alpha-gallia [R-3c], (0001) surface, 6.7 Å thin film
functional: DFT-r2SCAN
mean nearest-neighbour (NN) spacing: 1.865 angstrom
separation of the film's two opposite outermost atomic planes: 4.553 angstrom
shortest interatomic distance d_min: 1.779 angstrom

TiNbSi [P-62m], (10-10) surface, 5.9 Å thin film
functional: DFT-PBEsol
electron work function: 4.01 eV

YRuGa3 [Pm-3m], Zn substituting for Ga (ZnGa) (10-fold site), 1 of 18 replaced
functional: DFT-r2SCAN
mean density of states in a window of roughly ±0.4 eV centred on EF: 0.414 states/eV per atom

niobium(IV) carbide [P63/mmc]
functional: HISS
mean density of states in a window of roughly ±0.4 eV centred on EF: 0.307 states/eV per atom